Calculated properties

a-InGaZnO4 model prepared by cooling at 3 K/ps, Ga atom (bonded to 5 O at 1.89 to 2.04 Å), defect-free, quenched sample 3 by r²SCAN with semicore states (remark: such values missed their lab check; a learned potential made the glass; the sign means little, as η is near 1) -> ⁷¹Ga quadrupole coupling constant (C_Q) -8.8 MHz